Calculations on CaNaBO3 in C2/c with SevenNet-l3i5+D3(BJ) (machine-learned potential) yield an energy of formation of -2.61 eV/atom.

Calculations on Zn3Na2GeAs4 in C222 with PBEsol yield an energy of formation of -0.19 eV/atom.

Calculations on In2AlP2As in P3m1 with r2SCAN yield an energy of formation of -0.46 eV/atom.

Calculations on Ti3ZrO8 in P2/m with PBEsol yield an energy of formation of -3.20 eV/atom.

Calculations on a two-dimensional crystal of Bi2ZrSnBr2 with MS2 (remark: doubtful: it includes the strain energy of another functional's geometry) yield an energy of formation of -0.41 eV/atom.

Calculations on AlBN2 in P-6m2 with TPSS (remark: doubtful: it includes the strain energy of another functional's geometry) yield an energy of formation of -0.45 eV/atom.

Calculations on Ca2SbNbO6 in P4/mmm with PBE yield an energy of formation of -2.25 eV/atom.

Calculations on ZnCd2MgSe4 in Cm with TPSS (remark: doubtful: it includes the strain energy of another functional's geometry) yield an energy of formation of -0.79 eV/atom.